First-principles data

Q: What does r2SCAN-D4//ωB97X-D3(BJ) give for an intermediate in the insertion ZrF4(g) + SiH2(g) → Zr(SiH2F)F3(g) (singlet, both breaking and forming bonds present) (remark: not checked against measurements)?
A: The relative enthalpy ΔH at 298 K (isolated reactants taken as zero) is -125.7 kJ mol⁻¹.